Computed values

Formula; Symmetry; Theory; Formation energy from the elements [eV atom⁻¹]
CoNiBe6; P4/mmm; r²SCAN; -0.20
monoclinic Bi2TeO6; P2_1/c; GGA-PBE; -1.12
Y3ScO6; R-3; r2SCANh; -3.90
orthorhombic caesium hexafluorohafnate; Cmcm; r²SCAN; -3.67
monoclinic BaMn2F6 (barium manganese fluoride); C2/m; r2SCAN+U; -3.34
Mg2NbN3; C2/c; HSE06; -1.07
YHfAs; I4/mmm; r²SCAN; -1.03
NaLuF4; I41/amd; r²SCAN; -3.93
RuB3; P-6m2; GGA-PBEsol; -0.19
tetragonal Tl2WF6 (thallium tungsten fluoride); I4/mmm; r2SCAN+rVV10; -2.34
monoclinic NaSr2BrO6; C2/m; r²SCAN; -1.55
rhombohedral Na8Pd9Pb3 intermetallic; R-3m; r²SCAN; -0.26